DFT results

r2SCAN+rVV10//rev-vdW-DF2 gives the PtO(cod)* → Pt(cod)* + O* step on the (111) facet of Pt (cod: 1,5-cyclooctadiene) (remark: this method puts whole depositions too far uphill) a reaction energy relative to isolated adsorbed species, without coadsorbate interactions of -0.60 eV.
r2SCAN+rVV10//rev-vdW-DF2 gives the elementary step *SiBrCl → *SiBr + *Cl on tetragonal-phase MoSi<sub>2</sub>(110) with mixed Mo/Si termination (remark: not checked against measurements) a reaction energy relative to isolated adsorbed species, without coadsorbate interactions of -0.15 eV.
RPBE//rev-vdW-DF2 predicts that TiCl* dissociation to Ti* + Cl* on Al-terminated Al<sub>3</sub>Ti(110) at a preadsorbed Al(CH<sub>3</sub>) density of 5.7 nm⁻² (1.4 nm² cell) (remark: this method puts whole depositions too far uphill; the layer rearranges into a lower form than its reference; an adsorbed state may be short-lived; the layer has a lower arrangement that the search missed; the search may have missed a lower arrangement of the layer) has a reaction energy relative to isolated adsorbed species, without coadsorbate interactions of 0.25 eV.
r2SCAN+rVV10//rev-vdW-DF2 predicts that the reaction Al(dmap)Cl* → AlCl* + dmap* on Al/Cu-terminated η2-CuAl(001) (axes b < c < a) (dmap: 1-dimethylamino-2-propoxide) (remark: this method puts whole depositions too far uphill) has a reaction energy relative to isolated adsorbed species, without coadsorbate interactions of 0.77 eV.
rev-vdW-DF2 on r2SCAN+rVV10 geometries gives the reaction Si-O + H2S → Si-SH + H-O of one molecule with one Si-O bond in amorphous Si<sub>36</sub>O<sub>75</sub>H<sub>6</sub> cell representing SiO<sub>2</sub> with one OH per six silicon atoms (at one 1.61 Å bond picked for a low transition state, with the attacked Si bonded to 4 O, and the leaving O to 2 Si at an angle of 140° to the bond) (remark: the same calculation in r2SCAN+rVV10 missed its lab check on reaction energies; the glass is a bond-switching model) a ΔE<sub>rxn</sub> (vs. free molecule + empty glass, negative = favourable) of 0.69 eV.
RPBE//r2SCAN+rVV10 predicts that the ligand transfer F* + HCOOH → HCOO* + HF, which hands HCOO to a top Zn atom (originally bonded to 5 F) on ZnF<sub>2</sub> (110) surface (1.65 nm² cell) (remark: not checked against measurements; the product has a lower form) has a reaction energy from the separated reactants to the separated products of 0.26 eV and an energy of the desorbed gaseous product relative to its adsorbed state of 0.20 eV.
r2SCAN+rVV10 predicts that the reaction S-S + H2 → S-H + H-S of one molecule with one S-S bond in GeS<sub>2</sub> with an amorphous structure (at one 2.05 Å bond picked for a low transition state and as typical, with the attacked S bonded to 1 S and 1 Ge, and the leaving S to 1 S and 1 Ge at an angle of 100° to the bond) (remark: this method missed its lab check on reaction energies; a learned potential made the glass; includes a lasting rearrangement of the glass) has a ΔE<sub>rxn</sub> (vs. free molecule + empty glass, negative = favourable) of -0.46 eV.
RPBE//rev-vdW-DF2 predicts that Ta(CH<sub>3</sub>OH)(CH<sub>3</sub>O)<sub>2</sub>(NH<sub>2</sub>)* → Ta(CH<sub>3</sub>O)<sub>2</sub>(NH<sub>2</sub>)* + CH<sub>3</sub>OH* on TaN(10-11) (ε phase, N-term.) (remark: this method puts whole depositions too far uphill) has a reaction energy relative to isolated adsorbed species, without coadsorbate interactions of -1.04 eV.
PBE0-D3(BJ) on r2SCAN+rVV10 geometries predicts that the reaction P-O + HBr → P-Br + H-O of one molecule with one P-O bond in Si<sub>32</sub>P<sub>4</sub>O<sub>74</sub> supercell representing PSG with Si/P = 8 (at one 1.54 Å bond picked as typical, with the attacked P bonded to 4 O, and the leaving O to 1 P and 1 Si at an angle of 157° to the bond) (remark: the same calculation in r2SCAN+rVV10 missed its lab check on reaction energies; the glass is a bond-switching model) has a ΔE<sub>rxn</sub> (vs. free molecule + empty glass, negative = favourable) of 1.10 eV.
optB88-vdW//rev-vdW-DF2 gives the reaction Rh(EtCp)(cod)* → Rh(cyclo[C(CHCH3)CHCHCHCH])(cod)* + H* on Rh(100) (cod: 1,5-cyclooctadiene) (remark: this method puts whole depositions too far uphill; an adsorbed state has a lower form, perhaps behind a barrier; an adsorbate's ring lies on the surface, and has nearly left its metal) a reaction energy relative to isolated adsorbed species, without coadsorbate interactions of -1.89 eV.
RPBE//r2SCAN+rVV10 gives the ligand transfer F* + SiH2Cl2 → Cl* + SiH2FCl, which hands Cl to a top Al atom (originally bonded to 3 O and 3 F) on fluorinated α-Al2O3(0001), with 15.3 F per nm² (1.37 nm² cell) (remark: not checked against measurements; a surface atom is also pulled from its site) a reaction energy to the adsorbed products, referenced to the separated reactants, excluding desorption of 1.68 eV.
rev-vdW-DF2//r2SCAN+rVV10 predicts that the reaction In(CH3)2* → InCH3* + CH3* (decomposition of an adsorbed fragment; the group's CH3 moves to a surface In atom that is three or more bonds from its site, and its In atom bonds to a surface N atom that is two bonds from its site) at two bonded surface atoms (In-H and N-In(CH3)2) on otherwise adsorbate-free InN(10-10) surface (1.61 nm² cell) (remark: not checked against measurements; the initial surface has a lower form; the surface rearranged as it relaxed) has a reaction energy of -0.27 eV and a ΔE<sub>r</sub> to the product at the lowest-energy site found of -1.07 eV.